Simulation summary

Crystal & System & Functional & Al-O internuclear distance across the new bond in the optimized product structure [Å] & C-O internuclear distance across the new bond in the optimized product structure [Å] \\
\hline
α-cristobalite SiO$_2$(101) with 4.9 single Si-OH groups per nm² & reaction O-AlMe2* + O3 → O-AlMe(OOOMe)* (oxidant's insertion; following O-H* + AlMe3 → O-AlMe2* + CH4; the grafted Al is bonded to one O and one OH of the surface), cell cross-section 1.63 nm² parallel to the surface & r2SCAN+rVV10 & 1.83 & 1.45 \\